First-principles data

Compound; Symmetry; System; Functional; Result
Y4Mg3Si2; P2/m; interstitial N; DFT-r2SCAN; "binding energy of one added N atom 3.70 eV; volume that one added N atom takes up 0.2 Å³; change of the cell's net moment with one N atom added -0.87 μB"
BaPd3O7; R-3, rhombohedral; -; DFT-HSE06; calculated band gap 2.8 eV
Pt8Zn; R-3; -; DFT-r2SCAN; magnetic moment 0.0 μB/atom
WMo2O8; C2/m, monoclinic; -; r2SCAN+U+rVV10; energy of a vacancy of O in a face 3.13 eV
AgRh2O4; R-3m, rhombohedral; -; r2SCAN+rVV10; bulk modulus 108 GPa
Sm2YAu3Sb4; R-3m, rhombohedral; -; DFT-r2SCAN; bulk modulus 73 GPa
CaEr2S4; Pnma, orthorhombic; -; DFT-r2SCAN; "elongation of the equilibrium shape 1.04; flatness of the equilibrium shape 1.37; share of the equilibrium shape on its main form of face 46 %; mean surface energy of the equilibrium shape 0.66 J/m²; formation energy of a 5 nm particle -2.301 eV per atom; sphericity of the equilibrium shape 0.87"
LiNiAl2; Fm-3m, cubic; -; DFT-r2SCAN; volume 12 Å³/atom
FeAsO4·H2O; C2/c; element: O; r2SCAN+U; energy of a vacancy of O in a face 1.51 eV
ZnGe8N10; R-3, rhombohedral; -; DFT-r2SCAN; magnetic moment 0.0 μB/atom
Ga2SiTe; I-42d, tetragonal; -; r2SCAN+rVV10; "density 4.81 g/cm³; energy above competing phases 28 meV/atom; cohesive energy 3.53 eV/atom"
K4Mg3AlTe4SCl3; P1, triclinic; -; DFT-r2SCAN; volume 32 Å³/atom